Computed values

When Sn2GeSiSe8 [Pmmm] is calculated with PBE+D3(BJ), the density of states within about 0.4 eV of the Fermi level is 0.400 states/eV per atom.